Calculated properties

NiPt₂Si₄ (R-3m, #166)
functional: DFT (r2SCAN)
incompressibility: 176 GPa

Ag₁₀BaY (Pmmm, #47)
functional: DFT (r2SCAN)
g(E_F): 0.47 per eV per atom

Bi₂Ga₁₂O₂₇Sr₆ (R3, #146)
functional: DFT (r2SCAN)
number of 6s electrons per bismuth atom in filled states: 1.7
mean energy of the filled bismuth 6s states measured from the valence band edge: -8.09 eV
number of 6p electrons per bismuth atom in filled states: 1.4
mean energy of the filled bismuth 6p states measured from the valence band edge: -2.73 eV
number of 4s electrons per gallium atom in filled states: 0.5
mean energy of the filled gallium 4s states measured from the valence band edge: -5.48 eV

ClMnO₆Se₂Sm (P-1, #2)
functional: r2SCAN+U
average QTAIM atomic volume of Sm: 15.1 Å^3
average QTAIM atomic volume of Mn: 11.0 Å^3
average QTAIM atomic volume of Se: 16.8 Å^3
average QTAIM atomic volume of Cl: 29.1 Å^3
average QTAIM atomic volume of O: 14.3 Å^3

AuBaSr (P3m1, #156)
functional: r2SCAN+rVV10
abs. cross section per particle volume (small sphere in water, 400–700 nm): 67 μm²/μm³
abs. cross section per particle volume (small sphere in water, 700–1350 nm): 6.5 μm²/μm³

Br₄HgLiNa (Imma, #74)
functional: r2SCAN+rVV10
shortest Hg–Br bond length: 2.64 angstrom
shortest Li–Br bond length: 2.71 angstrom
shortest Na–Br bond length: 2.86 angstrom

F₁₂Mg₃MnRb₄ (Im-3m, #229)
functional: r2SCAN+U
on-site magnetic moment m_Mn: 4.27 μB

Ni₂Ta (I4/mmm, #139)
functional: DFT (r2SCAN)
ε″ (interband, 0.5 eV): 4.6
ε″ (interband, 0.75 eV): 17
ε″ (interband, 1 eV): 11
ε″ (interband, 1.25 eV): 11
ε″ (interband, 1.5 eV): 14
ε″ (interband, 2 eV): 21

BaSe₃Te (Pnma, #62)
functional: r2SCAN+rVV10 shifted to the HSE06 gap
refractive index in the long-wavelength limit: 2.90
electronic dielectric constant: 8.40
589 nm refractive index: 3.53
optical birefringence (λ → ∞): 0.242
birefringence Δn at 589 nm: 0.502
direct absorption onset at α = 1 μm⁻¹: 2.30 eV

GeNi (P6/mmm, #191)
functional: DFT (r2SCAN)
incompressibility: 152 GPa

Cl₂Cr (P2₁/c, #14)
functional: hybrid DFT (HSE06)
largest magnitude of the magnetisation integrated over one Cr-centred atomic sphere: 3.45 μB
observed: Cl2Cr (distorted rutile, Pnnm): ordered moment 3.86 μB (for Cr)

Ir₂NbV (P4/mmm, #123)
functional: DFT (r2SCAN)
enthalpy of formation: -0.61 eV/atom

Au₂BaMg₁₀ (Fmmm, #69)
functional: DFT (r2SCAN)
Ba-5d N(E_F) per eV per Ba atom: 1.54
Au-5d N(E_F) per eV per Au atom: 0.093

Pd₃YZn₂ (P6₃/mmc, #194)
functional: DFT (r2SCAN)
ρλ along the worst axis: 16.8 ×10⁻¹⁶ Ω m²

CuRhSn₄ (I4/mcm, #140)
functional: DFT (r2SCAN)
unscreened Drude plasma energy: 3.03 eV
smallest eigenvalue of the unscreened plasma frequency tensor: 2.68 eV
ħω of the lowest plasmon: 14.00 eV
localized surface plasmon resonance quality factor −ε_1/ε_2 at 633 nm: 0.12
solar absorptivity of the opaque material: 36 %
daylight transmittance of a 10 nm film: 15 %

F₄KNaO₂W (P4/nmm, #129)
functional: DFT (r2SCAN)
effective mass of electrons in the (001) plane: 8.1 m₀

Cs₃F₆Ir (C2/m, #12)
functional: DFT (r2SCAN)
V/N: 21.6 Å³ per atom

Ag₂PdPt₃S₈ (P2/m, #10)
functional: DFT (r2SCAN)
∂E_g/∂p: 10.7 meV/GPa
computed V(dE_g/dV): -0.95 eV
computed hydrostatic deformation potential of the lowest direct gap (dE/d ln V): -0.29 eV
bulk modulus: 88.0 GPa

La6Ru2Pd (C2/m), 99Ru Mössbauer spectrum
functional: DFT (r2SCAN)
isomer shift (IS) at the Ru site relative to Ru metal: 0.34 mm/s
signed quadrupole coupling constant (QCC) of Ru: -0.47 mm/s
V_zz at the Ru nucleus: -6.05 ×10²¹ V/m²
EFG asymmetry parameter η at the Ru site: 0.70

Pd₅RuY₆ (Cmmm, #65)
functional: DFT (r2SCAN)
mean net atomic charge of Y from Bader analysis: 1.62 e
mean net atomic charge of Ru from Bader analysis: -1.86 e
mean net atomic charge of Pd from Bader analysis: -1.58 e

TlSe-type InGaSe2 (I4/mcm)
functional: r2SCAN+rVV10
number of 5s electrons per indium atom in filled states: 1.7
occupied In 5s band centre relative to E_F: -3.56 eV
number of 5p electrons per indium atom in filled states: 1.1
number of 4s electrons per gallium atom in filled states: 1.0
occupied Ga 4s band centre relative to E_F: -7.57 eV
number of 4p electrons per gallium atom in filled states: 1.7

B₁₂Ga₃IK₃S₁₂Sm (P6₃22, #182)
functional: hybrid DFT (HSE06)
remark: 4f levels left out
computed direct band gap: 3.45 eV
computed band gap including spin-orbit coupling: 3.44 eV
computed minimum direct band gap with spin-orbit coupling: 3.44 eV
observed: optical gap 2.35 eV (diffuse reflectance)

Sc3NiAl3Ge2 (P-62m)
functional: DFT (r2SCAN)
average QTAIM atomic volume of Sc: 11.5 Å^3
average QTAIM atomic volume of Ni: 26.5 Å^3
average QTAIM atomic volume of Al: 10.9 Å^3
average QTAIM atomic volume of Ge: 29.0 Å^3

Co₂Ge₃Y₂ (Cmcm, #63)
functional: DFT (r2SCAN)
NN Co–Co separation: 2.39 angstrom
shortest Co–Ge bond length: 2.44 angstrom
shortest Y–Co bond length: 2.88 angstrom
shortest Y–Ge bond length: 2.93 angstrom

NaAgSiF6 (P312)
functional: DFT (r2SCAN)
electron effective mass: 0.66 m₀

Au₃Pd₆Sb (P2₁/m, #11)
functional: DFT (r2SCAN)
mean net atomic charge of Pd from Bader analysis: -0.06 e
mean net atomic charge of Au from Bader analysis: -0.13 e
mean net atomic charge of Sb from Bader analysis: 0.71 e

BO₃V (P2₁/m, #11)
functional: r2SCAN+U
valence band effective density of states N_v at room temperature: 1e+21 cm^-3
energy separation to the next valence band of the same spin: 0.00 eV
energy separation between the spin-up and spin-down valence-band maxima: 1.62 eV

La₆O₁₂Sn (P-1, #2)
functional: DFT (r2SCAN)
number of 5d electrons per lanthanum atom in filled states: 1.1
occupied La 5d band centre relative to E_F: -1.80 eV
number of 4f electrons per lanthanum atom in filled states: 0.2
occupied La 4f band centre relative to E_F: -0.94 eV
number of 5s electrons per tin atom in filled states: 0.7
occupied Sn 5s band centre relative to E_F: -5.44 eV

CClLa₂ (R-3m, #166)
functional: DFT (r2SCAN)
unscreened Drude plasma energy: 3.50 eV
smallest eigenvalue of the unscreened plasma frequency tensor: 1.77 eV
ħω of the lowest plasmon: 11.34 eV
onset of interband transitions: 0.40 eV
solar absorptivity of the opaque material: 65 %
daylight transmittance of a 10 nm film: 66 %

Pd₅Ti₃ (P4/mmm, #123)
functional: DFT (r2SCAN)
abs. cross section per particle volume (small sphere in water, 400–700 nm): 9.0 μm²/μm³
abs. cross section per particle volume (small sphere in water, 700–1350 nm): 6.4 μm²/μm³

ScVSn (P4/nmm)
functional: DFT (r2SCAN)
CIE L*: 73
a* (CIELAB colour): 8
b* value: -1
chroma in the CIE L*a*b* colour space: 8

Ag3SF (R3)
functional: r2SCAN shifted to the HSE06 gap
computed absorption threshold measured from the band-gap energy: 0.19 eV
direct absorption onset at α = 10 μm⁻¹: 2.71 eV
α_dir(589 nm): 5.3 per μm
ideal solar conversion efficiency of a 0.5 micron thick PV cell without phonon-assisted absorption: 24.9 %